| Compound | Space group | Functional | Result |
|---|---|---|---|
| PtCu₂Au | Fm3̄m | DFT-r2SCAN | unscreened Drude ħω_p 6.57 eV; −ε_1/ε_2 at 633 nm 0.65; α_s (opaque sample) 31 %; visible light transmittance of a 10 nm film 31 %; mean interband ε″ (800–2500 nm) 28 |
| MgZn4Ga2 | P-1 | DFT-r2SCAN | unscreened Drude ħω_p 7.05 eV; smallest eigenvalue of the unscreened plasma frequency tensor 5.67 eV; energy of the lowest plasmon mode 13.06 eV; −ε_1/ε_2 at 633 nm 0.76; α_s (opaque sample) 22 %; visible light transmittance of a 10 nm film 9 % |